First-principles data

When a surface Hf atom (bonded to 5 O, and to S of the adsorbate; 1.7 Å below the adsorbate-free surface's top heavy atom) beside reacted EtSH (split into C2H5S (on Hf) and H (on O)) on bare amorphous HfO2 (coverage 0.84 per nm²) is calculated with HSE06 ΔSCF on r²SCAN+rVV10 geometries (remark: its lab check passed, but had no case like this; one small patch, and a learned potential made the glass; its calibration, in a metal, may not carry over; other products may be lower; less sure for a transition metal in a compound), the core-level Hf 4f7/2 binding energy (from the vacuum level of the adsorbate-free surface, calibrated to one measured line) is 21.57 eV.